Experiment gives unstrained SiC (phase not stated) a hole mass of 1 m_e. Calculations on 27R-SiC in R3m (+2% uniaxial strain along [1-100], other dimensions held) with DFT-PBEsol yield a hole mass (harmonic mean over directions) of 0.571 m_e, an energy relative to the unstrained cell of 6.186 meV/atom and a uniaxial stress, positive in tension of 9.533 GPa.
With DFT-PBE, we obtain for Cu2InScO4 in P-31m (+3% uniaxial strain along [0001]) a hole mass (harmonic mean over directions) of 2.867 m_e, an energy relative to the unstrained cell of 9.231 meV/atom and a uniaxial stress, positive in tension of 7.364 GPa.
With DFT-PBEsol, we obtain for Cd4 Se1 Te5 Zn2 in Pmm2 a hole mass (harmonic mean over directions) of 0.145 m_e, a shear modulus (Hill average) of 16.94 GPa, a Young's modulus (Hill average) of 45.27 GPa, a Poisson's ratio (Hill average) of 0.336 and a longitudinal speed of sound in a polycrystal of 3.444 km/s.
Calculations on Ge1 O4 Si1 in C2221 (+2.4% [010]/[100] shear strain) with DFT-PBE (remark: doubtful) yield a hole mass (harmonic mean over directions) of 2.683 m_e.